{"formula": "reaction Mo(PhEt)2* → Mo(cyclo[C(CHCH3)CHCHCHCHCH])(PhEt)* + H* on Mo(321)", "case": "PhEt: ethylbenzene", "xc": "harmonic transition-state theory on optB88-vdW//rev-vdW-DF2", "remark": "the same calculation in rev-vdW-DF2 missed its lab check on barriers", "log10 k_f(200 °C) in s⁻¹": 8.4, "log10 k_f(300 °C) in s⁻¹": 9.1, "log10 k_f(400 °C) in s⁻¹": 9.6, "log₁₀ of the surface reaction probability per collision from the gas phase at 300 °C": 0.0}
{"formula": "H-transfer step from adsorbed SiHF3 to the Ru(0001) surface, SiHF3* → SiF3* + H*", "xc": "harmonic transition-state theory on optB88-vdW//rev-vdW-DF2", "remark": "the same calculation in rev-vdW-DF2 missed its lab check on barriers; it probably has a faster way to split; no saddle was found on the path", "log10 k_f(200 °C) in s⁻¹": 11.7, "log10 k_f(300 °C) in s⁻¹": 12.0, "log10 k_f(400 °C) in s⁻¹": 12.3, "log10 of the reverse rate coefficient in s⁻¹ per surface site at 300 °C, for unit coverages of the reacting species": 1.4, "log₁₀ of the surface reaction probability per collision from the gas phase at 300 °C": -0.8}